Crystal, Symmetry, Functional, Energy of mixing from Hf4N3 and Hf4C3 in the I4/mmm structure [meV/atom]
Hf4CN2, I-4m2, PET-OMat-S (machine-learned potential), -26.29